Calculated properties

When a polycrystalline C11b WSi2 interconnect line with a 1 nm nonconducting liner (trench depth = 2 × width, 295 K, diffuse wall scattering, grains as long as the line is wide) is calculated with r2SCAN + a Boltzmann-Landauer line model (remark: not checked against measurements; some of the line model's inputs missed their lab checks; the grain boundaries' resistance may depend on the cell; the grain boundaries' resistance may not be converged; another form of a grain boundary would change it), the per-length wire resistance in a 8 nm wide trench is 41700 Ω/μm, the per-length wire resistance in a 10 nm wide trench is 18800 Ω/μm, the per-length wire resistance in a 15 nm wide trench is 4790 Ω/μm, the per-length wire resistance in a 20 nm wide trench is 1900 Ω/μm, the per-length wire resistance in a 50 nm wide trench is 120 Ω/μm and the per-length wire resistance in a 12 nm wide trench is 10000 Ω/μm.